Within DFT (r2SCAN), TiPbSe₃ (space group Amm2) (on the lattice of PbHfSe3) is found to have a mean distance to the nearest neighbour of 2.514 Å and a mean distance from the Ti site to its 6 nearest neighbours of 2.659 Å.